Calculated properties

Within DFT (PBEsol), La5ScP6 in C2/m is found to have a ΔHf of -1.50 eV per atom.

Within AM05, orthorhombic Sr₄MgZn₃Ge₄ in Imm2 is found to have a ΔHf of -0.49 eV per atom.